## Zr<sub>4</sub>CB<sub>3</sub> (P2/m, no. 10)
r²SCAN results
volumetric mass density: 5.940 g cm⁻³
mean nearest-neighbor separation: 2.410 angstrom
cell parameter a: 5.286 angstrom
cell parameter along the b axis: 3.528 angstrom
c-axis length: 6.136 angstrom
β angle of the conventional unit cell: 90.09 deg

## Li<sub>2</sub>CdSnSeSTe<sub>2</sub> (Cm, no. 8)
r²SCAN results
volumetric mass density: 4.468 g cm⁻³
mean nearest-neighbor separation: 2.548 angstrom
cell parameter a: 8.450 angstrom
cell parameter along the b axis: 8.814 angstrom
c-axis length: 7.406 angstrom
β angle of the conventional unit cell: 124.6 deg

## Ga2SeS (R3m)
PBEsol results
volumetric mass density: 5.369 g cm⁻³
mean nearest-neighbor separation: 2.613 angstrom
cell parameter a: 3.650 angstrom
c-axis length: 20.14 angstrom
Ga-site bond length averaged over the 6 nearest neighbours: 2.700 angstrom

## La<sub>2</sub>In<sub>3</sub>Sn (Cm, no. 8)
r²SCAN results
volumetric mass density: 7.183 g cm⁻³
mean nearest-neighbor separation: 3.088 angstrom
cell parameter a: 12.03 angstrom
cell parameter along the b axis: 4.742 angstrom
c-axis length: 7.692 angstrom
β angle of the conventional unit cell: 128.7 deg

## Ti<sub>2</sub>N (dititanium nitride) (Cmcm, no. 63)
r²SCAN results
volumetric mass density: 4.998 g cm⁻³
mean nearest-neighbor separation: 2.047 angstrom
cell parameter a: 2.956 angstrom
cell parameter along the b axis: 11.30 angstrom
c-axis length: 4.367 angstrom
N-site bond length averaged over the 6 nearest neighbours: 2.097 angstrom
lab value: Ti2N (P42/mnm): density 4.913 g/cm³ (X-ray density)

## Ca4GaP (P4/mmm)
PBEsol results
volumetric mass density: 2.502 g cm⁻³
mean nearest-neighbor separation: 3.039 angstrom
cell parameter a: 4.984 angstrom
c-axis length: 6.974 angstrom
P-site bond length averaged over the 8 nearest neighbours: 3.038 angstrom

## Co<sub>2</sub>TaAl<sub>3</sub> (Cmmm, no. 65)
r²SCAN results
volumetric mass density: 7.839 g cm⁻³
mean nearest-neighbor separation: 2.591 angstrom
cell parameter a: 3.836 angstrom
cell parameter along the b axis: 11.45 angstrom
c-axis length: 3.664 angstrom
Co-site bond length averaged over the 12 nearest neighbours: 2.657 angstrom

## PI<sub>3</sub> (phosphorus triiodide) (P-1, no. 2)
r2SCAN+D3(BJ) results
volumetric mass density: 3.900 g cm⁻³
mean nearest-neighbor separation: 2.473 angstrom
cell parameter a: 6.664 angstrom
cell parameter along the b axis: 7.293 angstrom
c-axis length: 7.696 angstrom
I-site bond length averaged over the 3 nearest neighbours: 3.343 angstrom
lab value: PI3 (hexagonal, P63): density 4.18 g/cm³ (X-ray density)